Simulation summary

compound, case, functional, remark, NQCC C_Q for ¹⁷O [MHz]
"InGaZnO4 (amorphous, low density, 4.75 g/cm³)", "O atom (bonded to 2 In and 1 Ga; to 1 In, 1 Ga and 1 Zn without the defect; 3.63 Å from the defect) at an O vacancy (charge +2; the missing O was bonded to 2 In and 1 Ga; nearest metals Ga at 2.0 Å, In at 2.4 Å, Zn at 2.8 Å, Ga at 2.8 Å and In at 2.8 Å)", LAK on r2SCAN geometries, such values missed their lab check; a learned potential made the glass; includes a lasting rearrangement of the glass, 4.44